Computed values

## Bi2S3 in P21/m, on the lattice of Bi2Se3
r2SCAN+D4 results
photon energy at which the absorption coefficient reaches 10 μm⁻¹: 2.251 eV
reflectance at 589 nm: 37.23 %
index of refraction at 589 nm: 4.102
extinction coefficient κ (λ = 589 nm): 0.327
index of refraction at 193 nm: 0.995
extinction coefficient κ (λ = 193 nm): 1.504